Computed values

amorphous In-Ga oxide (In:Ga = 1:2), O atom (bonded to 1 In and 2 Ga; 2.92 Å from the defect) at an O vacancy holding one H (charge -1; as H on metal; the missing O was bonded to 1 In and 2 Ga; nearest metals Ga at 1.6 Å, In at 1.7 Å, Ga at 2.1 Å, Ga at 3.2 Å and Ga at 3.8 Å); LAK on r2SCAN geometries (remark: such values missed their lab check; a learned potential made the glass; metals trap two of the electrons, and in HSE06 such forms are almost never as stable as charge +1); ¹⁷O quadrupole coupling C_Q (eQV_zz/h): -3.43 MHz
rhombohedral LaAlO3 (R-3c), hydrogen interstitial (H_i), spin magnetic moments of 1 and 0 μB in charge states 0 and -1, respectively; r2SCAN (remark: one charge is never the lowest (negative U); one vibration describes it poorly; such values missed their lab check); Huang–Rhys factor in charge state 0, starting from the geometry of charge state -1: 28; 1D effective phonon energy ħΩ, charge 0, 0/-1 CCD: 40 meV; Huang–Rhys factor in charge state -1, starting from the geometry of charge state 0: 36; 1D effective phonon energy ħΩ, charge -1, 0/-1 CCD: 51 meV; emission FWHM at 0 K for hole capture in charge state -1: 0.46 eV
the aqueous cleavage of the Si-P bond of SiF3-PH2 (a cluster model of phosphorus-doped silicon) by F⁻, 3 further explicit waters, etchant at 1 mol/L, associative path; PBE0-D3(BJ)/SMD//B3LYP-D4 (remark: this method missed its lab check; the change with temperature is unreliable); per-bond log10 TST rate (rate in s⁻¹) for 1 M etchant at T = 80 °C: 4.7
amorphous GaZnO_x (Ga/Zn = 1/5), Zn atom (bonded to 4 O; 2.63 Å from the defect) at interstitial H (charge -1; as a hydroxyl; nearest metals Zn at 2.5 Å, Zn at 2.5 Å, Zn at 2.6 Å, Zn at 2.6 Å and Zn at 2.9 Å); LAK on r2SCAN geometries (remark: such values missed their lab check; a learned potential made the glass; it may ionize in a larger cell; metals trap two of the electrons, and in HSE06 such forms are almost never as stable as charge +1; includes a lasting rearrangement of the glass); ⁶⁷Zn quadrupolar coupling constant C_Q: 25.4 MHz
organosilicate glass (SiCOH) with one methyl group to each Si (modelled as Si22C22O33H66), reaction Si-CH3 + CH3OH → Si-OCH3 + CH4 of one molecule with one Si-CH3 bond, at one 1.86 Å bond picked as typical, with the attacked Si bonded to 2 O and 2 C, and the leaving C to 3 H and 1 Si at angles of 110°, 111° and 112° to the bond; PBE0-D3(BJ) on r2SCAN+rVV10 geometries (remark: barely checked against measurements; the glass is a bond-switching model; probably about 0.2 eV too low, to judge by coupled cluster on molecules); ETS (vs. free gas + empty glass): 2.09 eV; barrier to reaction from the molecule's energetically most favourable state beside the bond: 2.28 eV
a-InGaZnO4 at a low density of 5.53 g/cm³, In atom (bonded to 5 O; 3.00 Å from the defect) at interstitial H (charge +1; as a hydroxyl; nearest metals In at 2.7 Å, In at 2.8 Å, In at 3.0 Å, Ga at 3.2 Å and Ga at 3.3 Å); r2SCAN (remark: not checked against measurements; a learned potential made the glass; includes a lasting rearrangement of the glass; without the cell's charged background, about 0.2 eV higher per unit of positive charge; with the core hole its sign may differ); initial-state indium 1s core-electron binding energy minus its mean value in the film without defects: 0.60 eV; In 1s binding energy shift in the initial-state approximation, relative to the same atom without the defect: 0.21 eV
the reaction NHNH* → 2 NH* on Ir(100); rev-vdW-DF2 (remark: not checked against measurements); reaction energy E_rxn, non-interacting separate adsorbates: -0.54 eV
beta-Ga2O3, titanium–calcium complex (Ti_Ga–Ca_Ga), most stable geometry for each charge state; HSE06 (remark: not checked against measurements); (+/0) CTL above the VBM: 0.49 eV; linear pressure coefficient of ε(+1/0) − E_VBM: -5 meV/GPa; pressure coefficient of the (+1/0) transition level relative to the conduction band, as depth below the CBM: 52 meV/GPa
(0001) surface of α-quartz SiO2 with 9.7 geminal silanols per nm², after 9.7 OH/nm² have been substituted by F, one impact of a neutral 50 eV Ar atom, normal incidence, aimed 0.1 Å from the highest Si atom, on a line passing 0.91 Å from an F 1.3 Å above the top and 0.10 Å from an Si at the top, slab at 0 K, at the moment of greatest force on the projectile; r2SCAN (remark: not checked against measurements; one trajectory, not a mean); potential energy U, with U = 0 for the slab at rest and the projectile infinitely far away: 14.89 eV
CuInP2S6-type monolayer of AgBiP2S6, relaxed from polar initial geometry, dipole pointing upward; LDA (remark: not checked against measurements); lattice constant a: 6.237 Å; thickness t between the top and bottom planes of atoms: 3.36 Å; vertical 2D polarization (up is positive): 1.04 pC/m; out-of-plane electrostatic potential difference Δφ, vacuum above minus below: 0.118 V
Pd2Si (P-62m), Pt migration by the vacancy mechanism, on Pd's site, paired with a vacancy of Pd; r2SCAN; QTAIM charge of Pt in the ground-state configuration: -1.27 e; Pt magnetic moment in the lowest-energy configuration: 0 Bohr magnetons; defect-induced volume change upon relaxation, lowest-energy state: -5.3 Å³; nearest platinum-silicon separation in the lowest-energy state: 2.37 Å; nearest platinum-palladium separation in the lowest-energy state: 2.85 Å
one Cs atom on suspended single-layer 1H-TaS2 with one O substituting for S on the upper side, at its adsorption site for approach from above; rev-vdW-DF2; Bader charge of Cs: 0.90 e; Hirshfeld moment on Cs: 0.00 Bohr magnetons; net spin moment: 0.0 Bohr magnetons; nearest-neighbour Cs–O distance: 2.78 Å; nearest-neighbour Cs–Ta distance: 4.21 Å
TiSi (Pnma), manganese diffusion by exchange with a vacancy, Ti-site substitution plus Ti vacancy, b < c < a cell convention, element-rich limits at the elemental phases or spontaneous vacancy onset, ignoring other compounds; PBEsol on r2SCAN geometries (remark: the same calculation in r2SCAN missed its lab check; diffusion in real samples may be far faster); activation energy of diffusion with equilibrium vacancies, Ti-rich: 6.38 eV; activation energy of diffusion with equilibrium vacancies, Si-rich: 4.67 eV
B atom dissolved interstitially in amorphous Ru72B28, optimized from starting points in the largest free-volume pockets, avg. over sites; PBEsol on r2SCAN geometries (remark: not checked against measurements; a learned potential made the glass); heat of solution relative to bulk B: -0.81 eV; E_sol at the TS of the minimum-barrier hop (vs. bulk B): 0.31 eV
amorphous Si3N4 with 4.3 F and 4.3 NH per nm², etch step H(g) → H (on the site's neighbour N), with none of the surface's bonds parted (the first reaction of H• near the Si-N back bond (to *NH) of (*N)2(*NH)SiF), near the site: one N that starts bonded to H at 1.01, Si at 1.69 and Si at 1.71 Å, 1.16 nm² cell; r2SCAN+rVV10 (remark: one patch of a glass that a learned potential made; one site of one small amorphous model; the surface is metastable, as it has a lower form); energy of the highest occupied state of the initial slab, referenced to vacuum: -6.24 eV; vacuum-referenced lowest unoccupied eigenvalue of the slab prior to the step: -2.20 eV; out-of-plane dipole change per cell at the transition state (relative to the surface before reaction, positive outwards): -0.15 e Å; Hirshfeld partial charge on the reacting nitrogen in the transition state: -0.23 e
unsupported (101) nanosheet comprising 8 cationic layers of orthorhombic Pca21-ZrO2, spontaneous polarization along c, positive termination takes up 1 OH⁻ and negative termination 1 H⁺, both per 37 Å²; r2SCAN on r2SCAN+rVV10 geometries (remark: not checked against measurements; the bare film is only metastable); ΔE per surface charge pair added by H2O uptake, vs. the bare slab (negative if favorable): -3.243 eV
clean monoclinic HfO2(001) surface, Al atom (in AlCl2; bonded to 2 Cl, and to 2 O of the surface) of reacted AlCl3 (split into AlCl2 (on Hf and O) and Cl (on Hf)), surface coverage 0.95 nm⁻²; HSE06 ΔSCF on r2SCAN+rVV10 geometries (remark: not checked against measurements; the surface is metastable, as it has a lower form; other products may be lower); aluminum 2p3/2 core-electron binding energy shift (ΔCEBE) from Al bonded to 3 Cl in gaseous AlCl3: -3.23 eV
NH3* → NH2* + H* on ethylbenzene-precovered Mo(321) (1.2 molecules/nm²), 1.67 nm² cell, PhEt: ethylbenzene; harmonic transition-state theory on r2SCAN+rVV10//rev-vdW-DF2 (remark: the same calculation in rev-vdW-DF2 missed its lab check on clean surfaces' barriers); log10 k_fwd (s⁻¹) at 200 °C: 7.8; log10 k_fwd (s⁻¹) at 300 °C: 8.5; log10 k_fwd (s⁻¹) at 400 °C: 9.0; log10 kb (s⁻¹ per site, unit coverages) at 300 °C: -5.8
Sc-substituted InP (F-43m, 1.56% Sc occupancy on the In site, 3.1×10²⁰ cm⁻³), periodic dopant array, charge state q = 0, cell fixed to the undoped r2SCAN+rVV10 lattice, no SOC; r2SCAN (remark: not checked against measurements); number of delocalized host-band carriers per dopant atom: 0.00
Zr single atom on defective free-standing 1H-WS2 monolayer with a seven-atom vacancy (1 W + its 6 S neighbours); RPBE on r2SCAN+rVV10 geometries (remark: the same calculation in r2SCAN+rVV10 missed its lab check; the empty opening is metastable); Eb at the lowest-energy site, relative to the free atom (positive = bound): 8.70 eV; saddle-point energy for permeation relative to the free atom: -8.39 eV; most favourable site energy, adatom on the perfect sheet taken as zero: -6.94 eV; energy change from an adatom on the pristine sheet to the transition state for crossing the sheet: -6.64 eV
borosilicate glass with an atomic ratio B:Si = 4:15 (modeled as Si30B8O72), reaction B-O + H2 → B-H + H-O of one molecule with one B-O bond, for one 1.37 Å B–O bond chosen for a low-energy transition state, attacked B bonded to 3 O, leaving O bonded to 1 B and 1 Si with a bond angle of 124°; transition-state theory on r2SCAN+rVV10 (remark: not checked against measurements; the glass is a bond-switching model; may be several orders of magnitude too high; no tunnelling or back reaction); intrinsic rate constant at 25 °C with the molecule in place at the bond (log10 of the value in s⁻¹): -20.5; log₁₀ of the pseudo-first-order rate constant per bond in s⁻¹, in equilibrium with gas at 1 bar and 25 °C: -24.9
α-Al2O3 (R-3c), iridium replacing aluminum (Ir_Al), charge -2, spin 1, about C3 symmetry, nucleus: Al with 6 O at 1.81 to 2.08 Å, 2.76 Å from the atom with the most spin, mean of 3 alike; HSE06 (remark: this charge is never the stable one; the isotropic part lacks core polarization); isotropic hyperfine parameter a for ²⁷Al: -2.59 MHz; ²⁷Al dipolar hyperfine coupling b (A∥ = a_iso + 2b): 0.80 MHz
amorphous Ta2O5 with a surface OH concentration of 4.7 × 10¹⁴ cm⁻², etch step *Ta + *OH + HF(g) + H2O(g) → *Ta-F + H2O(g) + H2O(g) (HF turning OH into H2O, with H2O as the proton's relay), at a site with one Ta that starts bonded to O at 1.88, O at 1.89, O at 1.90, O at 1.91 and O at 2.05 Å, 1.27 nm² cell; RPBE//r2SCAN+rVV10 (remark: not checked against measurements; a better way to the gas may need less; one patch of a glass that a learned potential made; the surface is metastable, as it has a lower form); E_des (both gaseous products together): 0.70 eV
amorphous InZnO_x (In/Zn = 1/1), O atom (bonded to 1 In and 3 Zn at 2.00 to 2.20 Å), defect-free quenched configuration #5; LAK on r2SCAN geometries (remark: such values missed their lab check; a learned potential made the glass); ¹⁷O quadrupole coupling C_Q (eQV_zz/h): -3.00 MHz
Si(110), with one H on each top Si atom, then modified (added HF: 4.8 per nm²), recoil ejection of SiF3 from the surface, kick along the outward normal to the group SiF3 as a whole, which has 1 Si-Si bond to the surface and whose Si lies 1.43 Å below the highest atom, 1.25 nm² cell at 0 K; r2SCAN+rVV10 on r2SCAN geometries (remark: the same calculation in r2SCAN missed its lab check on differences between elements' cohesive energies); neutral SiF3 removal energy at frozen geometry: 3.39 eV
dissociation of adsorbed HCOOH to adsorbed HCO and OH on the Ru(0001) surface with CO preadsorbed at a coverage of 5.9 nm⁻², slab cell with a surface area of 1.02 nm²; optB88-vdW//rev-vdW-DF2 (remark: the same calculation in rev-vdW-DF2 missed its lab check on clean surfaces' barriers); activation energy from the adsorbed reactant: 0.43 eV; difference in gas-referenced transition-state energy between the covered and clean surfaces (covered − clean): 0.10 eV
Ni(tmeda)Cl2 adsorbed on Al-terminated Ni2Al3(10-11), tmeda: tetramethylethylenediamine; optB88-vdW//rev-vdW-DF2 (remark: the same calculation in rev-vdW-DF2 missed its lab check on binding energies); ΔG_ads (harmonic approximation, 200 °C, 10 Pa): -3.69 eV; ΔG_ads (harmonic approximation, 300 °C, 10 Pa): -3.41 eV; ΔG_ads (harmonic approximation, 400 °C, 10 Pa): -3.14 eV
amorphous In-Ga oxide (In:Ga = 2:1), O atom (bonded to 2 In and 1 Ga; 1.87 Å from the defect) at interstitial H (charge -1; as a hydroxyl; nearest metals In at 2.5 Å, Ga at 2.6 Å, In at 2.6 Å, In at 2.7 Å and In at 3.3 Å); r2SCAN (remark: not checked against measurements; a learned potential made the glass; metals trap two of the electrons, and in HSE06 such forms are almost never as stable as charge +1; without the cell's charged background, about 0.2 eV higher per unit of positive charge; with the core hole its sign may differ); initial-state oxygen 1s core-electron binding energy minus its mean value in the film without defects: -0.03 eV; O 1s binding energy shift in the initial-state approximation, relative to the same atom without the defect: -0.37 eV
O vacancy in amorphous In2O3 (in cells of 150 atoms), EF − E_CBM = 0, Δμ = 0 with respect to ½O2; r2SCAN (remark: a learned potential made the glass; not checked against measurements); standard deviation of the formation energy over sites, charge state +2: 0.41 eV
tetragonal (P42/nmc) phase of Hf0.5Zr0.5O2 doped with La on 12.5% of cation sites, with 3.12% of the O sites vacant for charge compensation, epitaxially strained to the (001) plane of the polar phase at +2% biaxial strain, in its own lowest-energy orientation, single Hf14Zr14La4O62 SQS; HSE06 on r2SCAN+rVV10 geometries (remark: the same calculation in r2SCAN+rVV10 missed its lab check; the polar phase is strongly distorted; the tetragonal cell is distorted, and is tetragonal only on average); relative energy (polar Pca2_1 film = 0): 1.7 meV per formula unit
AlAs, V_Al-mediated In_Al diffusion, path: the lowest for long-range travel, charge -3; PBEsol (remark: a rival form or path lies close; not checked against measurements); minimum eigenvalue of ΔPij = Pij(saddle) − ⟨Pij(ground state)⟩, averaged over orientations, P being the elastic dipole tensor (positive for expansion): -4.0 eV; middle eigenvalue of ΔP = P_saddle − ⟨P_ground state⟩, with ⟨ ⟩ the average over orientations (positive for lattice expansion): -0.5 eV; highest principal value of the activation elastic dipole tensor (saddle point minus orientation-averaged ground state, positive for expansion): 3.0 eV
cubic Y2O3 (Ia-3), Ca on Y's site next to Hf on Y's site, charge -1, spin 1/2, on the Y site with 6 O at a mean 2.28 Å and the Y site with 6 O at a mean 2.28 Å, about C1 symmetry, nucleus: Y with 6 O at 2.24 to 2.38 Å, 3.79 Å from the atom with the most spin; r2SCAN on HSE06 geometries (remark: hardly checked against measurements for such a metal; the orbital term is left out, and may be large; the isotropic part lacks core polarization); A_iso(⁸⁹Y): -18.1 MHz; axial component b of the ⁸⁹Y hyperfine tensor (where A∥ = a + 2b): -2.78 MHz